* orthorhombic CaYCuAu [Amm2]: r2SCAN average volume per atom 23.4 Å³/atom
* tetragonal Ba₂TiSe₄ [I4/mmm]: r2SCAN+rVV10 average volume per atom 28.6 Å³/atom